| crystal | space group | case | theory | remark | result |
|---|---|---|---|---|---|
| rhombohedral ordered In0.5Ga0.5S0.5Te0.5 | #160 | - | rev-vdW-DF2 | - | reciprocal of the direction-averaged inverse hole effective mass 0.231 m0 |
| cubic zinc copper sulfide (Zn3CuS4) | #215 | +3% uniaxial strain along [111], other dimensions held | PBEsol+DMFT | - | largest screened d-shell local moment in the paramagnetic phase 0.062 Bohr magnetons; maximum short-time (τ = 0) d-shell moment 0.465 Bohr magnetons; quasiparticle mass enhancement 1.033 |
| tetragonal intermetallic CrCuAl | #107 | - | MACE-MPA-0 (machine-learned potential) | not the ground state; doubtful: it relaxed to a cell whose proportions differ from the given one's by over 8% | lowest optical phonon frequency at Γ (imaginary shown as negative) 157.0 cm^-1 |
| cubic intermetallic Pd7Au | #225 | - | OFR2 | - | computed bandgap energy 0.00 eV |
| tetragonal Al3CuP2Se2 | #115 | - | PBEsol | - | lowest optical phonon frequency at Γ (imaginary shown as negative) 57.55 cm^-1 |
| C4H9NO4S | Pc | - | HSE06+D3 | - | computed bandgap energy 5.45 eV |
| monoclinic ordered Cs2Mg0.5Cd0.5Sn | #8 | - | PBEsol | - | energy relative to the C2/m ordering with 100% unlike pairs 0.469 meV per atom |
| monoclinic SiMnSe4 | #12 | -1% biaxial strain in the (100) plane | r2SCAN+rVV10 | - | net magnetization 0.49 Bohr magnetons per atom |